First-principles data

[MACE-MPA-0+D3(BJ) (machine-learned potential)] (100)-oriented Al3N2P surface (Imm2), film 6.7 angstroms in thickness: E_surf = 1.61 J/m²